the reaction Pt(CH3)3(Cp)* + O* → Pt(cyclo[CCHCHCHCH])(CH3)3* + OH* on Pt(111) was studied in RPBE//rev-vdW-DF2, where its activation energy relative to the separately adsorbed reactants equals 0.62 eV.
Within optB88-vdW//rev-vdW-DF2, the reaction ZrBr4* + Si* → ZrBr3* + SiBr* on Si-terminated ZrSi2(021) (axes c < a < b) (remark: the same calculation in rev-vdW-DF2 missed its lab check; the saddle has no imaginary mode on a rigid slab) is found to have an activation energy relative to the separately adsorbed reactants of 0.31 eV.
the surface reaction AlCl2* + CuCl* → AlCl3* + Cu* on an Al/Cu-terminated θ-CuAl2(101) slab was studied in RPBE//rev-vdW-DF2 (remark: only an estimate, as no saddle converged), where its activation energy relative to the separately adsorbed reactants equals 0.54 eV.
the reaction Ir(EtCp)(cod)* + O* → Ir(cod)* + cyclo[C(CH2CH3)(O)CHCHCHCH]* on Ir(100) (cod: 1,5-cyclooctadiene) was studied in optB88-vdW//rev-vdW-DF2 (remark: the same calculation in rev-vdW-DF2 missed its lab check; the path may rise further; only an estimate, as no saddle converged), where its activation energy relative to the separately adsorbed reactants equals 0.46 eV.
Within RPBE//rev-vdW-DF2, the reaction Rh(acac)(cod)* + H* → Rh(cod)* + Hacac* on Rh(211) precovered with 11.2 H per nm² (1.78 nm² cell, Hacac: acetylacetone (enol), acac: acetylacetonate, cod: 1,5-cyclooctadiene) (remark: the barrier may be too high, as the path starts above the reactants' lowest state; the barrier may be too low, as DFT didn't follow the whole path; DFT didn't follow the whole path) is found to have an activation energy relative to the separately adsorbed reactants of 0.76 eV.
Within RPBE//rev-vdW-DF2, the reaction Si3H8* + Cl* → SiH3SiH2SiH2* + HCl* on Ru/Si-terminated CsCl-type RuSi(110) precovered with 7.2 Cl per nm² (cell cross-section 0.97 nm^2) (remark: the surface itself rearranges; the layer rearranges into a higher form than its reference, and a lower one may exist; it may split as it lands; the barrier may be too high, as the path starts above the reactants' lowest state; the barrier may be too low, as DFT didn't follow the whole path) is found to have an activation energy relative to the separately adsorbed reactants of 2.19 eV.
the reaction Hf(CH3)2* + H* → Hf(CH3)* + CH4* on Hf/N-terminated HfN(100) was studied in optB88-vdW//rev-vdW-DF2 (remark: the same calculation in rev-vdW-DF2 missed its lab check; only an estimate, as no saddle converged), where its activation energy relative to the separately adsorbed reactants equals 1.32 eV.
Within rev-vdW-DF2, the reaction Ta(CH3O)4(NH)* + H* → Ta(CH3O)3(NH)* + CH3OH* on N-terminated ε-TaN(10-11) (remark: this method missed its lab check; only an estimate, as no saddle converged) is found to have an activation energy relative to the separately adsorbed reactants of 1.29 eV.